When Ta$_\text{Hf}$ (9-fold site) in monoclinic Hf$_{3}$CuGa$_{3}$ (space group C2/m) (16.7% Ta) is calculated with DFT-r2SCAN, the DOS near E$_{F}$ (about ±0.4 eV) is 0.500 states/eV per atom.